HSE06 hybrid DFT predicts that Y3Mn2In3 [P-62m] has a DOS within ~0.2 eV of EF of 0.523 states/eV per atom, a spin polarization near EF of -12.62 % and a max. atomic spin moment ms of 4.527 Bohr magnetons.